Calculated properties

B2 WMo
functional: DFT (PBEsol)
density of states within about 0.2 eV of the Fermi level: 0.520 states/eV per atom
mean Fermi velocity: 6.401 10⁵ m/s
Drude plasma energy (mean over directions): 7.675 eV
resistivity times mean free path, ρλ (mean over directions): 6.981 10⁻¹⁶ Ω m²